Computed values

compound & space group & system & theory & result \\
\hline
rhombohedral MgZnSn₂O₆ & R3 & +1.2% biaxial strain in the (0001) plane & PBE+D3 & directionally averaged hole effective mass (harmonic mean) 2.132 m_0; energy relative to the unstrained structure 3.394 meV/atom; average in-plane stress (σ_xx + σ_yy)/2 (tensile > 0) 3.830 GPa \\
monoclinic TiSn₂Si₃O₁₂ & P2 & +2% biaxial strain in the (100) plane, other dimensions held & DFT-PBEsol & energy relative to the unstrained structure 1.927 meV/atom; average in-plane stress (σ_xx + σ_yy)/2 (tensile > 0) 1.018 GPa \\
monoclinic HfMo₃N₄ & P2/m & - & LAK & electronic DOS in a window of about ±0.2 eV centered on the Fermi energy 0.441 states/eV per atom \\
rhombohedral lanthanum gallate & R3̄c & +1.5% biaxial strain in the (0001) plane, other dimensions held & DFT-PBEsol & nearest-neighbor distance averaged over all atoms 2.082 Å; shortest bond length from La to its first coordination sphere 2.413 Å; longest La bond length in the first coordination shell 2.413 Å \\
orthorhombic CoAgCu & Imm2 & - & SevenNet-0 (machine-learned potential) & volume 13.8 Å³/atom \\
monoclinic SnSi₅Ge₆ & C2 & - & DFT-PBEsol & volume 22.3 Å³/atom \\
B2 CoAl & Pm-3m & - & DFT (LDA) & electronic DOS in a window of about ±0.2 eV centered on the Fermi energy 0.413 states/eV per atom; average Fermi velocity 2.968 10⁵ m/s \\
beta-tin Ge & I41/amd & - & GFN1-xTB (tight binding) & electronic DOS in a window of about ±0.2 eV centered on the Fermi energy 0.407 states/eV per atom; average Fermi velocity 12.69 10⁵ m/s; E − E(P43212) 300.8 meV/atom \\